Calculated properties

| Formula | Symmetry | System | Theory | Remark | Result |
|---|---|---|---|---|---|
| wurtzite GaN | P63mc | P on Ga's site, charge +2, atom: Ga with 4 N at 1.92 to 2.07 Å, 3.2 Å from the defect | DFT (r2SCAN) | - | Bader charge of Ga (ground state) 1.62 e; change in the Bader charge of Ga (from the perfect crystal) 0.01 e |
| the gas-phase ion-pair formation e⁻ + Zr(CF3)Cl3 → ZrCl3⁺ + CF3⁻ + e⁻ | - | - | r²SCAN-D4//ωB97X-D3(BJ) | not checked against measurements | thermochemical threshold energy at 0 K 8.93 eV |
| gaseous Ge(SH)⁺ | - | singlet, cation of: (sulfanyl)germanium | ωB97X-D3(BJ) | - | zero-point energy 0.230 eV |
| interstitial O in amorphous Ga-Zn-O with an Ga/Zn atomic ratio of 1/1 | - | at a site where it rests at charge 0 as a peroxide ion, with O bonded to Zn at 2.02 Å, Ga at 2.04 Å, Zn at 2.25 Å, and O bonded to Zn at 1.99 Å, Zn at 2.02 Å | HSE06 (relaxed in HSE06) | a learned potential made the glass; not checked against measurements, and a related check on crystals missed; one site in one model | effective correlation energy U -0.72 eV |
| amorphous Al2O3 with 7.2 OH/nm² | - | reaction WF6 → WF5* + F* at a full inhibitor layer of acetic acid (bound by AcOH + OH* → C2H3O2* + H2O; 5.4 per nm²), 1.11 nm² supercell, gas pressure 10 Pa | transition-state theory on ωB97M-V//r²SCAN+rVV10 | not checked against measurements; from a constrained structure, not a true saddle; one patch of a glass that a learned potential made; other bonds change too; the product can fall back, so it assumes a further step that takes 1 s; the reference layer relaxed to a lower form; the slab has a lower form; with estimated vibrations | log10 of the net rate per site in s⁻¹, ignoring competing reactions (250 °C) -16.3; log10 of the net rate per site in s⁻¹, ignoring competing reactions (400 °C) -15.4; log10 of the net rate per site in s⁻¹, ignoring competing reactions (550 °C) -14.9 |
| α-cristobalite SiO2(101) surface with 4.9 single silanols/nm² | - | etch step (*O)3SiF + PF3(g) → (*O)2SiF2 + *OPF2 (PF3 breaking the Si-O back bond), 1.63 nm² surface cell | r²SCAN+rVV10 | - | zero-point correction to the activation barrier (from the adsorbed state) -0.02 eV; zero-point correction to the transition-state energy (relative to the separated reactants) 0.00 eV; zero-point correction to the adsorption energy before reaction 0.02 eV; zero-point correction to the reaction energy (from the separated reactants to the product) 0.04 eV |
| C54 TiSi2 | No. 70 | Be_{Ti} | DFT (r2SCAN) | not checked against measurements | relaxation volume -2.3 Å³; slope of the formation energy with tensile biaxial strain in the (001) plane 47 meV/%; slope of the formation energy with tensile strain under uniaxial stress along [100] 59 meV/% |
| otherwise H-covered Si(110) | - | reaction SiH3CH3(g) → SiH2CH3* + H* (dissociative adsorption; SiH2CH3 goes to the Ge atom and H to the Si atom) at two bonded surface atoms (bare Si and bare Ge), 1.25 nm² cell | transition-state theory on HSE06-D3(BJ)//r²SCAN+rVV10 with a CCSD(T) cluster correction | r2SCAN+rVV10 missed its lab check on barriers | log10 of the rate of crossing the barrier in s⁻¹ (from the gas at 1 Torr, per free site, 400 °C) 0.3; log10 of the rate of crossing the barrier in s⁻¹ (from the gas at 1 Torr, per free site, 600 °C) 0.6; log10 of the rate of crossing the barrier in s⁻¹ (from the gas at 1 Torr, per free site, 800 °C) 0.9; log10 of the rate of crossing the barrier in s⁻¹ (from the gas at 1 Torr, per free site, 1000 °C) 1.1; log10 of the rate constant of crossing the barrier in s⁻¹ (from the adsorbed state, 400 °C) 8.1; log10 of the rate constant of crossing the barrier in s⁻¹ (from the adsorbed state, 600 °C) 9.1 |
| clean Rh(111) | - | N atom (in NH2; bonded to 2 H, and to 2 Rh of the surface; one of 2 alike) of the adsorbed product of the step N2H4 → NH2* + NH2* (N2H4 dissociates at its N-N bond), surface coverage 1.01 nm⁻² | r²SCAN+rVV10 | the product may have lower forms | bond length N-H 1.02 Å; bond length N-Rh (to the surface) 2.06 Å; height above the adsorbate-free surface's top heavy atom 1.7 Å |
| CF3C(O)CHC(CF)O/Ru(0001) | - | - | optB88-vdW//rev-vdW-DF2 | the same calculation in rev-vdW-DF2 missed its lab check | formation energy (against H2O(g), CH4(g), HF(g) and H2(g)) 7.28 eV |
| a-In–Ga–Zn–O with cation ratio In:Ga:Zn = 3:2:1 | - | In atom (bonded to 5 O; to 6 O without the defect; 2.25 Å from the defect) at an O vacancy (charge 0; the missing O was bonded to 2 In and 1 Ga; nearest metals In at 1.8 Å, In at 2.3 Å, Ga at 2.6 Å, Ga at 3.0 Å and Ga at 3.3 Å) | DFT (r2SCAN) | such values missed their lab check, which had only other elements; a learned potential made the glass; it may ionize in a larger cell | quadrupole coupling C_Q of ¹¹⁵In -193 MHz; field-gradient asymmetry η 0.63 |
| [SnCl2(H2O)4]2+ (solvent: water) | - | geometry: octahedral, multiplicity: 1 | B3LYP-D4/C-PCM with no outer waters | - | bond length from Sn to Cl 2.353 Å; shortest bond length from Sn to water 2.156 Å; longest bond length from Sn to water 2.174 Å |
| 4H-SiC | - | As_{Si}-O_{i} pair, 4H polytype, charge 0, spin 1/2, on the quasi-cubic site of Si, about C1 symmetry, nucleus: C with 4 Si at 1.88 to 1.90 Å, 3.52 Å from the atom with the most spin | r²SCAN on HSE06 geometries | this charge is never the stable one; probably depends on the cell's size; in a test radical the isotropic part was over 25% off the all-electron value | isotropic ¹³C hyperfine coupling a 33.4 MHz; axial ¹³C hyperfine coupling b (A∥ = a + 2b) 0.25 MHz |
| C | No. 227 | Au_{C}, neutral defect with 3 unpaired electrons, concentration 1 × 10²⁰ cm⁻³ | PBEsol (partly with r²SCAN force constants) + T-matrix and Boltzmann transport | the same calculation in r2SCAN missed its lab check; leaves out scattering by the defect's spin or reorientation; from a small supercell, whose images affect the defect strongly | mean phonon-defect scattering rate (4 THz) 400 ns⁻¹; mean phonon-defect scattering rate (6 THz) 96 ns⁻¹; mean phonon-defect scattering rate (8 THz) 42 ns⁻¹; mean phonon-defect scattering rate (12 THz) 46 ns⁻¹; mean phonon-defect scattering rate (16 THz) 110 ns⁻¹; mean phonon-defect scattering rate (24 THz) 110 ns⁻¹ |
| gas-phase dissociative electron attachment e⁻ + HfCp2F → HfCpF⁻ + Cp | - | - | ωB97M-V//ωB97X-D3(BJ) | not checked against measurements | thermochemical threshold energy at 0 K 3.94 eV |
| polar orthorhombic (Pca21) HfO2 with Se on 6.25% of the anion sites | - | stress-free Hf32O60Se4 supercell, uniform ferroelectric switching through the tetragonal phase | r²SCAN+rVV10 | the tetragonal structure is no minimum here, so the path may pass by others | volume per cation site (at the transition state) 36.49 Å³; calculated band gap (at the transition state) 2.59 eV |